Within r2SCAN, Ba8Sr2Ga [C2/m] is found to have an electronic density of states at the Fermi level N(EF) of 0.85 per eV per atom. Within r2SCAN, MgPtIn5 [P4/mmm] is found to have an electronic density of states at the Fermi level N(EF) of 0.41 per eV per atom. PaHg [P-6m2] was studied in r2SCAN, where its electronic density of states at the Fermi level N(EF) equals 1.45 per eV per atom. Within r2SCAN, SrGe2 [P63mc] is found to have an electronic density of states at the Fermi level N(EF) of 0.080 per eV per atom.